Computed values

Compound  Symmetry  Method  Remark  Result
Ba₃Mo₂O₈  #5  r2SCAN+U  Some of its fitted couplings may be false, so none of these values can be relied on  mean Mo spin magnetic moment including the spin polarization it induces 1 μ_B
BaFe₂N₂  #72  DFT-r2SCAN  -  mean Fe spin magnetic moment including the spin polarization it induces 2.97 μ_B
Z phase (CrNbN)  -  DFT-r2SCAN  With all its spins parallel, the crystal lies 50 meV per spin above this order in r2SCAN, which is far less than in the model. So its spins don't follow the model, and none of these values can be relied on  mean Cr spin magnetic moment including the spin polarization it induces 0.99 μ_B
La₃NiFeS₇  #173  DFT-r2SCAN  -  mean Ni spin magnetic moment including the spin polarization it induces 1.88 μ_B; mean Fe spin magnetic moment including the spin polarization it induces 4.9 μ_B
HfVSn₄  #140  DFT-r2SCAN  -  mean V spin magnetic moment including the spin polarization it induces 0.96 μ_B
Cr₂RhIr  #65  DFT-r2SCAN  -  mean Cr spin magnetic moment including the spin polarization it induces 2.6 μ_B
Mg₃CrTa₃N₈  #166  DFT-r2SCAN  -  mean Cr spin magnetic moment including the spin polarization it induces 3 μ_B
Bi3FeO6  Cmc21  r2SCAN+U  -  mean Fe spin magnetic moment including the spin polarization it induces 5 μ_B
RbFe2S3  Cmcm  DFT-r2SCAN  -  mean Fe spin magnetic moment including the spin polarization it induces 3.72 μ_B
LaScRuO6  P312  DFT-r2SCAN  -  mean Ru spin magnetic moment including the spin polarization it induces 1.98 μ_B
TiNi5Al4  P4/mmm  DFT-r2SCAN  -  mean Ti spin magnetic moment including the spin polarization it induces 0.93 μ_B
LaPd₂O₄  #88  DFT-r2SCAN  -  mean Pd spin magnetic moment including the spin polarization it induces 0.25 μ_B